Ti6PdSb (Pm-3), (111) surface, ending in 3 Ti over Pd | r2SCAN | WF: 3.37 eV
Y4Fe3B6 (C2/m), (110) surface, ending in Y over 2 B and Fe | r2SCAN | WF: 2.96 eV
Sr2Rh4Sn3Sb (#115), (1 0 1) facet, terminated by half a layer of Sr over RhSn | r2SCAN | WF: 2.89 eV
fluorite-type PtAl2 (#225), (1 1 1) facet, terminated by Al over Pt | r2SCAN | WF: 4.19 eV
Y3Si4 (#63), (0 0 1) facet, terminated by Y over Si | r2SCAN | WF: 2.86 eV
GdZnGa (#194), (0001) facet, terminated by Gd over ZnGa | r2SCAN | WF: 3.02 eV
Y3Mg2Ir2PdZn (Amm2), (001) surface, ending in half a plane of Zn over 2 Mg | r2SCAN | WF: 3.66 eV
CoAl2Si2 (#12), (0 0 1) facet, terminated by Si over Al | r2SCAN | WF: 5.11 eV
La4MgIr (#216), (1 1 1) facet, terminated by 3 La over Mg, 3 La and 3 Ir | r2SCAN | WF: 2.69 eV
EuPd2Si2 (#139), (0 0 1) facet, terminated by half a layer of Eu over Si | r2SCAN | WF: 2.31 eV
skutterudite-type NiSb3, (1 1 0) facet, terminated by half a layer of Sb over 2 Sb | r2SCAN | WF: 4.54 eV
TmRuB2 (#62), (1 0 1) facet, terminated by TmRu over Tm | r2SCAN | WF: 2.64 eV
L10 TiGa, (0 0 1) facet, terminated by Ga over Ti | r2SCAN | WF: 4.18 eV
Sr2N (R-3m), (10-110) surface, ending in Sr over N | r²SCAN+rVV10 | WF: 2.64 eV
Sr3Ta4O12 (Im-3), (110) surface, ending in half a plane of O over Sr2Ta2O2, 4 O and SrTa2O2 | r2SCAN | WF: 3.01 eV
Zr3AsN (#63), (1 3 0) facet, terminated by As over Zr | r2SCAN | WF: 3.51 eV
Y10In3Sn3 (#189), (0001) facet, terminated by half a layer of Y over Y3In3 | r2SCAN | WF: 3.06 eV
Ti4VRh3 (#139), (0 0 1) facet, terminated by half a layer of Rh over 2 Ti | r2SCAN | WF: 3.73 eV
alpha-Ta5Si3 (#140), (0 0 1) facet, terminated by half a layer of Si over 2 Ta | r2SCAN | WF: 4.35 eV
BaMg2Pt2 (#139), (0 0 1) facet, terminated by half a layer of Ba over Pt | r2SCAN | WF: 2.01 eV
Sm-123 (Ba2SmCu3O7), (0 1 0) facet, terminated by Cu3O4 over Ba2SmO3 | r2SCAN | WF: 6.18 eV
NiPt3Si4 (#11), (0 0 1) facet, terminated by Si over Pt, Pt, Si, Si and Ni | r2SCAN | WF: 4.95 eV
Tm2Mn3Si5 (#128), (1 0 0) facet, terminated by Mn over 3 Si | r2SCAN | WF: 3.99 eV
ZnMn2Se4 (#227), (1 1 0) facet, terminated by Se over Mn | r2SCAN | WF: 5.38 eV